Simulation summary

Crystal & Symmetry & Case & Method & Remark & Result & experiment \\
\hline
B1 zinc telluride & - & - & HSE03 & - & calculated band gap 0.00 eV & ZnTe (phase not stated): band gap 2.26 eV (300 K, direct; zincblende and wurtzite not distinguished) \\
ordered Sn0.5Si0.125Ge0.375 & P3m1 & +1.5% biaxial strain in the (0001) plane & PET-MAD-S 1.6 (machine-learned potential) & - & energy relative to the unstrained cell 4.238 meV/atom; mean in-plane stress, positive in tension 1.573 GPa & - \\
CrFeZnTl & P4mm & - & SevenNet-0 (machine-learned potential) & not the ground state & lowest optical phonon at the zone centre (negative if imaginary) 66.70 cm⁻¹ & - \\
lithium niobium bismuth oxide Li2NbBiO6 & R3 & - & DFT-PBEsol & - & lattice constant a 5.346 Å; lattice constant c 14.29 Å; density 5.800 g/cm³; mean distance to the nearest neighbour 2.015 Å & - \\
ordered Ga0.5Al0.5P & P3m1 & - & DFT-PBE & - & volume 20.9 Å³ per atom & - \\
double perovskite AgKCs2F6 & - & - & rSCAN & - & density of states within about 0.2 eV of the Fermi level 1.046 states/eV per atom & - \\
NbAl5 & P-3m1 & - & DFT (LDA) & - & volume 16.2 Å³ per atom & - \\
potassium magnesium scandium nitride KMgScN2 & P-4m2 & at 3 GPa & DFT-PBEsol & - & lattice constant a 3.849 Å; lattice constant c 5.988 Å; density 2.552 g/cm³; mean distance to the nearest neighbour 2.259 Å; mean distance from the Sc site to its 4 nearest neighbours 2.102 Å & - \\
NbSeS & P-6m2 & - & DFT-PBE & doubtful: it includes the strain energy of another functional's geometry & formation energy -0.93 eV per atom & - \\
boron nitride & - & ultrathin sheet, +1.5% biaxial strain in its plane & DFT-PBE & - & energy relative to the unstrained cell 12.18 meV/atom; mean in-plane stress, positive in tension 4.961 N/m & - \\
CaH4ZnO4 & - & ultrathin sheet, -0.5% biaxial strain in its plane & WC & - & calculated band gap 2.94 eV & - \\
VHfGeO6 & P3m1 & at 10 GPa & DFT (LDA) & - & volume 8.9 Å³ per atom & - \\
ordered W0.75Mo0.25S2 & P-6m2 & - & PBE+D3(BJ) & - & lattice constant a 3.152 Å; lattice constant c 24.22 Å; density 7.204 g/cm³; mean distance to the nearest neighbour 2.406 Å & - \\
CsLiPb2Cl6 & P4/mmm & at 3 GPa & PBEsol0 & - & calculated band gap 3.56 eV & - \\
SnHfS2Se2 & - & ultrathin sheet, +3% uniaxial strain in its plane, at right angles to a shortest lattice vector & PBE+SOC & doubtful & work function 5.76 eV & - \\
Al2MgS2Se2 & R-3m & -2.4% biaxial strain in the (0001) plane & PBE+D3(BJ) & - & hole mass (harmonic mean over directions) 0.890 m_e; energy relative to the unstrained cell 10.57 meV/atom; mean in-plane stress, positive in tension -3.271 GPa & - \\
Sn3CSi & R3m & - & DFT-PBE & - & calculated band gap 0.00 eV & - \\
ScBSb2 & Amm2 & - & TPSS & - & density of states within about 0.4 eV of the Fermi level 0.491 states/eV per atom & - \\
L12 AuPd3 & - & - & MACE-MPA-0 (machine-learned potential) & - & volume 16.1 Å³ per atom & - \\
tetragonal bismuth oxychloride & - & - & DFT (LDA) & - & hole mass (harmonic mean over directions) 1.138 m_e & - \\
lanthanum rhodium germanide LaRhGe3 & I4mm & +3% biaxial strain in the (110) plane, other dimensions held & DFT (r2SCAN) & - & density of states within about 0.2 eV of the Fermi level 0.307 states/eV per atom; energy relative to the unstrained cell 24.32 meV/atom; mean in-plane stress, positive in tension 6.257 GPa & - \\
6H-silicon carbide & - & +0.5% uniaxial strain along [11-20] & DFT-PBE & - & mean transverse strain -0.072 % & - \\
Li-Al-Bi compound Li3Al2Bi2 & C2/m & - & DFT-PBEsol & - & density 5.112 g/cm³; mean distance to the nearest neighbour 2.813 Å; lattice constant a 16.57 Å; lattice constant b 4.528 Å; lattice constant c 4.383 Å; β of the conventional cell 103.2 ° & - \\
ordered In0.5Ga0.5S0.5Se0.5 & R3m & -3% uniaxial strain along [11-20] & PBE+D3(BJ) & - & volume 24.9 Å³ per atom & - \\
hafnium tin oxide HfSnO4 & P-3m1 & +1% biaxial strain in the (0001) plane & PBE+D3(BJ) & - & energy relative to the unstrained cell 3.186 meV/atom; mean in-plane stress, positive in tension 3.893 GPa & - \\
lead zirconium titanium oxide Pb3ZrTi2O9 & P4mm & - & DFT-PBEsol & - & calculated smallest direct gap 2.770 eV & - \\
titanium aluminum carbide Ti2Al3C4 & P63/mmc & on the lattice of Hf2Al3C4 & DFT-PBEsol & - & density of states within about 0.4 eV of the Fermi level 0.182 states/eV per atom & - \\
tin dioxide & P6222 & - & optB86b-vdW & - & calculated smallest direct gap 1.916 eV & SnO2 (P42/mnm): band gap 3.6 eV (n-type) \\
lanthanum zinc titanium oxide La2ZnTi3O10 & I-4m2 & -0.5% biaxial strain in the (001) plane & DFT-PBE & - & strain normal to the (001) plane 0.752 % & - \\
tungsten disulfide & - & ultrathin sheet, -0.8% biaxial strain in its plane & GFN1-xTB (tight binding) & - & calculated smallest direct gap 2.304 eV & - \\
ZrP2S6 & Fdd2 & - & PET-MAD-S 1.6 (machine-learned potential) & without LO-TO splitting & highest zone-center phonon 592 cm⁻¹ & - \\
palladium silicide & I4/mmm & - & MACE-MPA-0 (machine-learned potential) & doubtful & lowest optical phonon at the zone centre (negative if imaginary) 174.4 cm⁻¹ & - \\